First-principles data

Ta6Nb2Au [C2/m] was studied in DFT-r2SCAN, where its resistivity–mean free path product along the worst axis equals 16.4 ×10⁻¹⁶ Ω m².

Within DFT-r2SCAN, SnGa2Pt8 [C2/m] is found to have a resistivity–mean free path product along the worst axis of 17.2 ×10⁻¹⁶ Ω m².

InCu10Ca [Pmmm] was studied in DFT-r2SCAN, where its resistivity–mean free path product along the worst axis equals 13.0 ×10⁻¹⁶ Ω m².

Within DFT-r2SCAN, Zn2RhNi [P4/mmm] is found to have a resistivity–mean free path product along the worst axis of 14.6 ×10⁻¹⁶ Ω m².

PtNi4La2Ge3 [P-4m2] was studied in DFT-r2SCAN, where its resistivity–mean free path product along the worst axis equals 39.8 ×10⁻¹⁶ Ω m².

In3Zn4MgCa2 [P-4m2] was studied in DFT-r2SCAN, where its resistivity–mean free path product along the worst axis equals 18.2 ×10⁻¹⁶ Ω m².

Sn7Ru2Y3 [Cmmm] was studied in DFT-r2SCAN, where its resistivity–mean free path product along the worst axis equals 35.4 ×10⁻¹⁶ Ω m².

Within DFT-r2SCAN, AuPd5Mg4 [P4/mmm] is found to have a resistivity–mean free path product along the worst axis of 24.0 ×10⁻¹⁶ Ω m².

Within DFT-r2SCAN, Mg3Zr [P4/nmm] is found to have a resistivity–mean free path product along the worst axis of 23.7 ×10⁻¹⁶ Ω m².

Within DFT-r2SCAN, PdRhNi3 [P-1] is found to have a resistivity–mean free path product along the worst axis of 10.1 ×10⁻¹⁶ Ω m² and a spin polarization P of the electric current of 25 %.

Within r2SCAN+rVV10, La4BBrCl4 [C2/m] is found to have a resistivity–mean free path product along the worst axis of 230 ×10⁻¹⁶ Ω m².

Within DFT-r2SCAN, SnIrSr [C2/m] is found to have a resistivity–mean free path product along the worst axis of 127 ×10⁻¹⁶ Ω m².

Within r2SCAN+rVV10, CuBaSb2Te4 [Cmcm] is found to have a resistivity–mean free path product along the worst axis of 477 ×10⁻¹⁶ Ω m².

Within DFT-r2SCAN, Fe3Mn4Sc2C3 [C2/c] is found to have a resistivity–mean free path product along the worst axis of 54.2 ×10⁻¹⁶ Ω m².

Within DFT-r2SCAN, Sc3Ru3GaGe2 [P-62m] is found to have a resistivity–mean free path product along the worst axis of 81.7 ×10⁻¹⁶ Ω m².

Pt5ZrSb [P4/mmm] was studied in DFT-r2SCAN, where its resistivity–mean free path product along the worst axis equals 26.1 ×10⁻¹⁶ Ω m².

Within DFT-r2SCAN, Al2Au2Y [P4/nmm] is found to have a resistivity–mean free path product along the worst axis of 18.2 ×10⁻¹⁶ Ω m².

Within DFT-r2SCAN, Au6AgPd5 [Cmmm] is found to have a resistivity–mean free path product along the worst axis of 17.6 ×10⁻¹⁶ Ω m².

Within DFT-r2SCAN, Ba4Pd2Pt [I-42d] is found to have a resistivity–mean free path product along the worst axis of 56.0 ×10⁻¹⁶ Ω m².

Within DFT-r2SCAN, AlPd5Ge [P4/mmm] is found to have a resistivity–mean free path product along the worst axis of 16.2 ×10⁻¹⁶ Ω m².

Sn2Al3IrY3 [P-62m] was studied in DFT-r2SCAN, where its resistivity–mean free path product along the worst axis equals 36.4 ×10⁻¹⁶ Ω m².

Within DFT-r2SCAN, Sn3PtRh2Y3 [P-62m] is found to have a resistivity–mean free path product along the worst axis of 32.9 ×10⁻¹⁶ Ω m².

Fe5VTa6 [Cmmm] was studied in DFT-r2SCAN, where its resistivity–mean free path product along the worst axis equals 13.8 ×10⁻¹⁶ Ω m² and its spin polarization P of the electric current equals 12 %.

Within DFT-r2SCAN, InPd5Si [P4/mmm] is found to have a resistivity–mean free path product along the worst axis of 15.5 ×10⁻¹⁶ Ω m².

ZnBaSi2 [Pnma] was studied in DFT-r2SCAN, where its resistivity–mean free path product along the worst axis equals 127 ×10⁻¹⁶ Ω m².

Ni5P4 [P63mc] was studied in DFT-r2SCAN, where its resistivity–mean free path product along the worst axis equals 31.8 ×10⁻¹⁶ Ω m².

Ba6Pt2AgAu [R3] was studied in DFT-r2SCAN, where its resistivity–mean free path product along the worst axis equals 65.9 ×10⁻¹⁶ Ω m².

Pt5Cu4Al [P4/mmm] was studied in DFT-r2SCAN, where its resistivity–mean free path product along the worst axis equals 18.0 ×10⁻¹⁶ Ω m².

Fe6Mn6Zr [Cm] was studied in DFT-r2SCAN, where its resistivity–mean free path product along the worst axis equals 24.0 ×10⁻¹⁶ Ω m² and its spin polarization P of the electric current equals 31 %.

AgZr3 [Imm2] was studied in DFT-r2SCAN, where its resistivity–mean free path product along the worst axis equals 17.5 ×10⁻¹⁶ Ω m².

Mg3Pd4As [R-3m] was studied in DFT-r2SCAN, where its resistivity–mean free path product along the worst axis equals 22.6 ×10⁻¹⁶ Ω m².

Within DFT-r2SCAN, Zn3IrY3 [C2/m] is found to have a resistivity–mean free path product along the worst axis of 36.6 ×10⁻¹⁶ Ω m².